First-principles data

the gas-phase ligand exchange GaF3 + Si(CH3)3(N(CH3)2) → Ga(N(CH3)2)F2 + SiF(CH3)3 was studied in ωB97X-D3(BJ), where its r(Ga–F) of the reacting bond in the first reactant equals 1.73 angstrom, its Mayer bond index for the Ga-F bond that reacts in the first reactant equals 1.06, its Ga Hirshfeld charge (first reactant) equals 0.83 e, its reacting Si-N bond distance in reactant 2 equals 1.74 angstrom, its Mayer bond order of the reacting Si-N bond in the second reactant equals 1.07 and its Hirshfeld charge of the silicon atom in the second reactant equals 0.41 e.